DFT results

r2SCAN run on BaNd2NiO5 (Immm), (011) slab finished: specific surface energy = 1.03 J/m^2
r2SCAN run on AlIr2Y2 (Immm) finished: lowest E_f (antisite pair) = 2.04 eV
r2SCAN run on O4RhRu (Cmmm), (100) slab finished: WF = 5.83 eV
r2SCAN, against HSE06's band edges run on cubic pyrochlore calcium pyrotantalate, Be_i finished: distance of the deepest charge transition level from the closer band edge = 0.46 eV